Simulation summary

Crystal & Symmetry & System & Functional & Result \\
\hline
ScGe2 & Cmcm & +1.2% uniaxial strain along [001] & r²SCAN & distance from germanium to the furthest atom in its first coordination sphere 3.063 angstrom; average strain perpendicular to the loading direction -0.335 % \\
Ge$_{2}$S$_{3}$Se & Pm & +1% (100) biaxial strain & r2SCAN+rVV10 & distance from germanium to the furthest atom in its first coordination sphere 2.532 angstrom; out-of-plane strain normal to (100) -0.719 % \\
GeHfO$_{4}$ & Cmmm & external pressure of 5 GPa & r²SCAN & distance from germanium to the furthest atom in its first coordination sphere 1.941 angstrom; relative volume variation -1.966 % \\
CGe$_{3}$Si$_{2}$Sn$_{2}$ & Amm2 & external pressure of 4 GPa & r²SCAN & distance from germanium to the furthest atom in its first coordination sphere 2.562 angstrom; relative volume variation -4.613 % \\